We ran LDA on CoSnO2 (P63/mmc) and found that its ΔH_f is -1.2 eV atom⁻¹.

When NaAlS2 (P-4m2) is calculated with RPA@r²SCAN, the ΔH_f is -1.5 eV atom⁻¹.

We ran TPSS on Al₄Ba (I4/mmm) (remark: doubtful: it includes the strain energy of another functional's geometry) and found that its ΔH_f is -0.2 eV atom⁻¹. When Al4Ba (I4/mmm) is measured, the formation enthalpy is -0.243 eV/atom (298 K).

We ran RPA@r²SCAN on Ta2WMo (Fm-3m) and found that its ΔH_f is -0.1 eV atom⁻¹.